DFT results

At the r2SCAN+rVV10 level, lithium alanate (LiAlH4) (space group I41/a) shows a B0 of 26 GPa.

At the r²SCAN level, Sc6C2OS3 (space group C2/m) shows an average Bader volume of Sc of 9.9 Å^3, an average Bader volume of C of 17.9 Å^3, an average Bader volume of O of 14.3 Å^3 and an average Bader volume of S of 22.9 Å^3.

According to r²SCAN, Ta3Nb4In (space group P4/mmm) has a per-atom electron population of the occupied In(5p) states of 2.4 and a centre of gravity of the occupied In 5p states with respect to the Fermi energy of -2.70 eV.

At the r2SCAN+rVV10 level, Cs2Hg3I8·H2O (space group Cm) shows an absolute value of eQV_zz/h at the oxygen nucleus of 9.38 MHz and a maximum oxygen nuclear quadrupole resonance (NQR) frequency of 2.56 MHz.

At the r2SCAN+rVV10 shifted to the HSE06 gap level, RbInBr2 (space group Pmmn) shows a threshold energy for direct absorption of 1 per micrometer of 3.35 eV, a theoretical offset of the absorption onset above the band gap of 0.09 eV, a threshold energy for direct absorption of 10 per micrometer of 3.48 eV, a direct absorption coefficient at 589 nm of 0.00 per μm and a photovoltaic efficiency limit of a 0.5 μm film from direct optical transitions of 1.9 %.

According to r²SCAN, Ag5Au4Ge (space group P4/mmm) has a N(EF) including spin-orbit coupling of 0.26 per eV per atom.

At the r2SCAN+rVV10 level, Cs3Tl2Br7 (space group I4/mmm) shows a NN Tl–Br separation of 2.85 angstrom and a NN Cs–Br separation of 3.54 angstrom.

At the r²SCAN level, LaNi9Ge4 (space group I4/mcm) shows a per-atom electron population of the occupied La(5d) states of 2.3, a centre of gravity of the occupied La 5d states with respect to the Fermi energy of -3.07 eV, a per-atom electron population of the occupied La(4f) states of 0.2, a centre of gravity of the occupied La 4f states with respect to the Fermi energy of -2.01 eV, a per-atom electron population of the occupied Ni(3d) states of 8.9 and a centre of gravity of the occupied Ni 3d states with respect to the Fermi energy of -2.04 eV.

According to r²SCAN, Rh6In2C (space group Fm-3m) has a theoretical energy gap of 0.00 eV.

According to r²SCAN, La2Rh4BiSb3 (space group P-4m2) has a Js of 0.049 T and a spin polarisation at the Fermi level of 0.0 %.

At the r²SCAN level, Mg8Zn2Ga (space group C2/m) shows an interband ε2 at 0.5 eV of 108, an interband ε2 at 0.75 eV of 54, an interband ε2 at 1 eV of 51, an interband ε2 at 1.25 eV of 67, an interband ε2 at 1.5 eV of 50 and an interband ε2 at 2 eV of 26.

According to r²SCAN, Sb-121 Mossbauer data on Cu10Mn2Sb4S13 (space group I-42m) has a δ(Sb) relative to InSb of -2.69 mm/s, a Sb quadrupole coupling constant of 11.13 mm/s, an electric field gradient Vzz at Sb of -25.4 ×10²¹ V/m² and an electric field gradient asymmetry η at the antimony nucleus of 0.27.